First-principles data

Te3As4 (No. 166)
functional: optB88-vdW
remark: doubtful: the average over energy may be far from the value at the Fermi level itself, and can even change the other way
near-Fermi-level density of states (DOS, window half-width ≈ 0.2 eV): 0.094 states/eV per atom

La4IrRh3Au2 (No. 8), uniaxial ε_[100] = +2.25%, ε_⊥ = 0
functional: vdW-DF-cx
near-Fermi-level density of states (DOS, window half-width ≈ 0.2 eV): 0.672 states/eV per atom

Nb2NiPt (No. 10), +1.5% equibiaxial strain in (001)
functional: WC
near-Fermi-level density of states (DOS, window half-width ≈ 0.2 eV): 0.993 states/eV per atom

HfZr2S2Te4 (No. 8), +1.2% equibiaxial strain in (001)
functional: rev-vdW-DF2
near-Fermi-level density of states (DOS, window half-width ≈ 0.2 eV): 0.239 states/eV per atom
E(ε) − E(0): 2.089 meV/atom
mean in-plane stress (negative in compression): 1.072 GPa